At the level of a mean-field microkinetic model on optB88-vdW//rev-vdW-DF2 (worse than guessing on published processes), thermal ALD of Rh on Rh(211) from RhCp(CO)2, then O3, then H2 (doses: 10 Pa for 2 s then 100 Pa for 10 s then 100 Pa for 10 s, with 5 s purges) (remark: this model missed its lab check; every site acts as a step edge in the model; the precursor already loosens a ligand as it lands; the model has no sink for the precursor's carbon, so any that stays limits growth; saturation is unsure, as dense layers rebuild the surface; self-limited growth; the cycles swing, perhaps falsely, and their mean is taken) shows a net growth per cycle (GPC) of Rh at 200 °C of 4.4 atoms/nm².